{"formula": "Ba2YCu2CoO7", "sg": "Pmmm", "xc": "r2SCAN", "maximum local magnetic moment [μ_B]": 2.01, "saturation magnetization [T]": 0.00, "absolute value of the spin polarization at EF [%]": 0.0, "energy by which FM order is favored over the best competing order [meV per magnetic atom]": -8}
{"formula": "NbI2BrCl", "sg": "Pmmm", "xc": "r²SCAN+rVV10", "cell volume per atom [Å³/atom]": 32.3}
{"formula": "NbLaK2O5", "sg": "P4/nmm", "xc": "PBEsol, harmonic", "lowest Γ-point optical phonon frequency (PBEsol, negative if imaginary) [cm^-1]": 35, "GGA-PBEsol frequency of the top Gamma-point phonon excluding the LO shift [cm^-1]": 763, "lowest cell-doubling zone-boundary phonon frequency from PBEsol (imaginary frequencies given as negative) [cm^-1]": -59, "largest imaginary phonon frequency from PBEsol (shown as negative, 0 if none) [cm^-1]": -59, "maximum phonon frequency (PBEsol) [cm^-1]": 792}
{"formula": "LuSF", "sg": "P4/nmm", "xc": "PBE", "shear modulus of elasticity [GPa]": 56, "modulus of elasticity [GPa]": 143}
{"formula": "AuSr2Si3", "sg": "Fmmm", "case": "ISPIN = 1", "xc": "r2SCAN", "cell volume per atom [Å³/atom]": 23.6}
{"formula": "RbMgH3", "sg": "Pm-3m", "xc": "r2SCAN", "mass per unit volume [g cm⁻³]": 2.72, "formation energy ΔEcp relative to the most competing phases [meV per atom]": 8, "atomization energy per atom [eV/atom]": 2.22}
{"formula": "Zn3PdIrNa", "sg": "P-6m2", "xc": "r2SCAN", "total magnetic moment per atom [μB/atom]": 0.00}
{"formula": "ZnCuP2O7", "sg": "C2", "xc": "r2SCAN", "computed energy band gap [eV]": 1.43}
{"formula": "YCs2Sb2", "sg": "Immm", "xc": "r2SCAN", "mass per unit volume [g cm⁻³]": 3.88, "formation energy ΔEcp relative to the most competing phases [meV per atom]": 168, "atomization energy per atom [eV/atom]": 2.86}
{"formula": "Na2FeRuO4", "sg": "P2/m", "xc": "r²SCAN+U", "remark": "the magnetic order is undecided", "total magnetic moment per atom [μB/atom]": 0.00}
{"formula": "ordered RbI0.75Br0.25", "sg": "R-3m", "xc": "the RPA on the volume (on PBEsol's orbitals)", "equilibrium volume V0 within the random phase approximation (RPA) [Å³/atom]": 40.09}
{"formula": "TcF4", "sg": "Fdd2", "xc": "a study of an altermagnet's splitting in HSE06 (with r²SCAN's k-mesh correction)", "remark": "from a coarse k-mesh", "HSE06-calculated average altermagnetic (AM) splitting of opposite-spin bands [eV]": 0.037}
{"formula": "Pt3K3Sb2", "sg": "R-3m", "xc": "r²SCAN+rVV10", "formation energy from the elements [eV/atom]": -0.43}
{"formula": "Na2Zn(CO3)2", "sg": "R-3", "xc": "r2SCAN", "B0 [GPa]": 81}
{"formula": "LaMnN2", "sg": "C2", "xc": "r2SCAN", "maximum local magnetic moment [μ_B]": 3.06, "saturation magnetization [T]": 0.13, "absolute value of the spin polarization at EF [%]": 100, "energy by which FM order is favored over the best competing order [meV per magnetic atom]": -182}
{"formula": "Cu2Nd2O5", "sg": "Pbam", "xc": "r2SCAN", "cell volume per atom [Å³/atom]": 12.0}